[r2SCAN] ZrTa (space group Cmmm, no. 65): E_form = 0.19 eV per atom
[PET-OMat-S (machine-learned potential)] Ga3P2As (space group Imm2, no. 44): E_form = -0.39 eV per atom
[MACE-MPA-0 (machine-learned potential)] Zr3GeO8 (space group Cmmm, no. 65): E_form = -3.01 eV per atom
[PBE] rock salt vanadium monocarbide (space group Fm-3m, no. 225): E_form = -0.50 eV per atom; vs observed: formation enthalpy -101.78 kJ/mol (298 K)
[PET-OMat-S (machine-learned potential)] Hf4CAs4 (space group I4/mmm, no. 139): E_form = -0.37 eV per atom
[r2SCAN] HfTi3O8 (space group Immm): E_form = -3.41 eV per atom
[PET-OMAD-S (machine-learned potential)] BiSc3N4 (space group C2/m, no. 12): E_form = -1.30 eV per atom
[PET-OMat-S (machine-learned potential)] TbAg2Ga (space group Fm-3m, no. 225): E_form = -0.32 eV per atom
[vdW-DF-C09] La3TiAl2O9 (space group P4/mmm, no. 123): E_form = -3.61 eV per atom
[PBEsol] SrPbZrSnO6 (space group I-4): E_form = -2.47 eV per atom
[PBE] Mg3ReH7 (space group P63/mmc, no. 194): E_form = -0.22 eV per atom
[PET-OMat-S (machine-learned potential)] Li2NiCl4 (space group Cmmm): E_form = -1.47 eV per atom
[PBE] AlScFe2O6 (space group R3, no. 146) (remark: doubtful: it includes the strain energy of another functional's geometry): E_form = -2.23 eV per atom
[r2SCAN] nickel(II) bromide (space group P42/mnm, no. 136) (remark: doubtful: it includes the strain energy of another functional's geometry): E_form = -0.50 eV per atom; vs observed: NiBr2 (R-3m): formation enthalpy -211.9 kJ/mol (298.15 K)
[SevenNet-0 (machine-learned potential)] Pb2NbSnO6 (space group P4/mmm, no. 123): E_form = -1.68 eV per atom
[TPSS] FeGeSi (space group Fmmm, no. 69) (remark: doubtful: it includes the strain energy of another functional's geometry): E_form = -0.21 eV per atom
[MACE-MPA-0 (machine-learned potential)] InNaO (space group P4222, no. 93): E_form = -0.82 eV per atom
[PBE] cubic BaFeO3 (space group Pm-3m), spins ferromagnetic: E_form = -1.90 eV per atom
[r2SCAN] Ti6CN5 (space group C2/m, no. 12): E_form = -1.85 eV per atom
[PBE] CdMnO2 (space group Pmmm, no. 47): E_form = -1.08 eV per atom
[optB86b-vdW] Os4Li3Si3 (space group C2/m, no. 12) (remark: doubtful: it includes the strain energy of another functional's geometry): E_form = -0.05 eV per atom
[LDA] Mg3S2Te (space group P3m1, no. 156): E_form = -1.23 eV per atom
[LDA] Mg5HgS3Te3 (space group P3m1, no. 156): E_form = -0.94 eV per atom
[PBE] Fe2Ni3 (space group I4/mmm, no. 139): E_form = -0.06 eV per atom
[PBEsol] Nb2O5 (space group Pmm2): E_form = -2.72 eV per atom; vs observed: Nb2O5 (phase not stated): formation enthalpy -1900.8 kJ/mol (298 K)
[PBE] Pd3HgCd3Sn (space group Pm, no. 6): E_form = -0.25 eV per atom
[optB88-vdW] HfPt3SSe7 (space group Pm, no. 6) (remark: doubtful: it includes the strain energy of another functional's geometry): E_form = -0.59 eV per atom
[LDA] Sr2SnGeF8 (space group P4mm, no. 99) (remark: doubtful: it includes the strain energy of another functional's geometry): E_form = -3.28 eV per atom
[PBEsol] MnFe2Pd2Ni7 (space group P4mm, no. 99): E_form = -0.07 eV per atom
[PBEsol] Fe6CoPd (space group Amm2, no. 38): E_form = 0.05 eV per atom
[PET-MAD-S 1.6 (machine-learned potential)] CuAlGaSe4 (space group I-4, no. 82): E_form = -0.65 eV per atom
[AM05] ordered Sn0.5Ge0.4Si0.1 (space group R3m, no. 160): E_form = 0.11 eV per atom